First-principles data

α-cristobalite SiO2(101) with a surface fluorine density of 4.9 nm⁻², etch step (*O)2SiF2 + COF2(g) → (*O)SiF3 + *OCOF (COF2 breaking the Si-O back bond; once the site has reacted with 1 HF), 1.63 nm² cell | HSE06-D3(BJ)//r²SCAN+rVV10 | calculated electronic band gap of the thin slab prior to the step, with surface states included 8.18 eV | E_HOMO (slab, before reaction, vs. vacuum) -10.2 eV | lowest unoccupied level of the slab relative to the vacuum level before reaction -2.02 eV | calculated E_g of the thin slab at the TS, surface states included 8.15 eV | calculated E_g of the thin slab with adsorbed products, surface states included 7.96 eV